Simulation summary

PbSiO4 [Pmn21], (100) face, 4.5 Å film by GGA-PBE -> work function 7.05 eV
Ti3S5Se, neutral S monovacancy (site 2 of 5) in a sheet, 27-atom cell by RPBE (remark: doubtful) -> work function 5.27 eV
C40 CrSi2 [P6222], (0001) face, 10.6 Å film by GGA-PBEsol (remark: doubtful) -> work function 4.33 eV [experiment: CrSi2 (C40, P6222): work function = 3.9 eV]
Rh, (311) film, about 11 Å thick, with Pt for the outermost Rh by GGA-PBE -> work function 5.30 eV